Simulation summary

The reaction Ru(EtCp)(NC4H4) → C11H12NRu* + H* (by C-H scission; Ru(EtCp)(NC4H4) = (ethylcyclopentadienyl)(pyrrolyl)ruthenium) at a full inhibitor layer of bis(dimethylamino)dimethylsilane (bound by SiMe2(NMe2)2 → SiC6H17N2* + ½ H2; 1.9 per nm²) on clean ruthenium (0001) surface (1.57 nm² cell, gas at 10 Pa) was studied in transition-state theory on rev-vdW-DF2//r2SCAN+rVV10 (remark: not checked against measurements; an unconfirmed saddle; assumes that the H is carried off; with estimated vibrations), where its log10 of the net rate per site in s⁻¹, ignoring competing reactions (150 °C) equals -10.1, its log10 of the net rate per site in s⁻¹, ignoring competing reactions (250 °C) equals -8.5 and its log10 of the net rate per site in s⁻¹, ignoring competing reactions (350 °C) equals -7.3.

Within transition-state theory on HSE06-D3(BJ)//r2SCAN+rVV10, the reaction [C5H13O2Si]* + Ru(tmm)(CO)3 → [C5H13O2Si]Ru(tmm)(CO)2* + CO (Ru(tmm)(CO)3 = tricarbonyl(trimethylenemethane)ruthenium) at a full inhibitor layer of trimethoxy(propyl)silane (bound by Si(nPr)(OMe)3 + H* → SiC5H13O2* + CH4O; 2.8 per nm²) on amorphous SiO2 with 4.1 OH per nm² (1.45 nm² cell, gas at 10 Pa) (remark: not checked against measurements; an unconfirmed saddle; one patch of a glass that a learned potential made; the separated products may be too high; the slab has a lower form; with estimated vibrations) is found to have a log10 of the net rate per site in s⁻¹, ignoring competing reactions (150 °C) of -18.2, a log10 of the net rate per site in s⁻¹, ignoring competing reactions (250 °C) of -15.0 and a log10 of the net rate per site in s⁻¹, ignoring competing reactions (350 °C) of -12.9.

Within transition-state theory on optB88-vdW//r2SCAN+rVV10, the reaction [S]* + HfCp2Me2 → Me* + [S]Hf(C5H5)2Me* (HfCp2Me2 = bis(cyclopentadienyl)dimethylhafnium) at a full inhibitor layer of butanethiol (bound by BuSH → C4H9* + S* + ½ H2; 2.7 per nm²) on clean tungsten (110) surface (1.48 nm² cell, gas at 10 Pa) (remark: not checked against measurements; from a constrained structure, not a true saddle; the product can fall back, so it assumes a further step that takes 1 s; the separated products may be too high; with estimated vibrations) is found to have a log10 of the net rate per site in s⁻¹, ignoring competing reactions (150 °C) of -18.8, a log10 of the net rate per site in s⁻¹, ignoring competing reactions (250 °C) of -18.5 and a log10 of the net rate per site in s⁻¹, ignoring competing reactions (350 °C) of -18.2.

Within transition-state theory on rev-vdW-DF2//r2SCAN+rVV10, the reaction Hf(NMe2)4 → Hf(NMe2)3* + NMe2* (opening one of the surface's Si-N bonds; Hf(NMe2)4 = tetrakis(dimethylamido)hafnium) on non-crystalline Si3N4 with areal densities of 4.3 F and 4.3 NH per square nanometre (1.16 nm² cell, gas at 10 Pa) (remark: this method missed its lab check on sticking probabilities; crowded by its periodic images; its edge-sharing tetrahedra may be unusually reactive; one patch of a glass that a learned potential made; the product can fall back, so it assumes a further step that takes 1 s; the saddle may be that of another motion; the slab has a lower form) is found to have a log10 of the net rate per site in s⁻¹, ignoring competing reactions (150 °C) of -3.7, a log10 of the net rate per site in s⁻¹, ignoring competing reactions (250 °C) of -6.3, a log10 of the net rate per site in s⁻¹, ignoring competing reactions (350 °C) of -8.0 and a log10 of the net rate per site in s⁻¹, ignoring competing reactions (450 °C) of -9.2.

Within transition-state theory on r2SCAN+rVV10, the reaction [C2F3O2]* + MoO2Cl2 → Cl* + [C2F3O2]MoO2Cl* at a full inhibitor layer of CF3COOH (bound by CF3COOH + OH* → C2O2F3* + H2O; 3.6 per nm²), less one molecule per cell, on amorphous Al2O3 with 7.2 OH per nm² (1.11 nm² cell, gas at 10 Pa) (remark: not checked against measurements; in the adsorbed product the ligand only bridges to the surface; one patch of a glass that a learned potential made; the product can fall back, so it assumes a further step that takes 1 s; the slab has a lower form; with estimated vibrations) is found to have a log10 of the net rate per site in s⁻¹, ignoring competing reactions (250 °C) of -16.8, a log10 of the net rate per site in s⁻¹, ignoring competing reactions (400 °C) of -16.3 and a log10 of the net rate per site in s⁻¹, ignoring competing reactions (550 °C) of -16.0.